First-principles data

TiHfAlCuO₆ (R3) by BLYP => ΔE_mix vs. R3 CuAlTi₂O₆ and R3 CuAlHf₂O₆ 12.31 meV/atom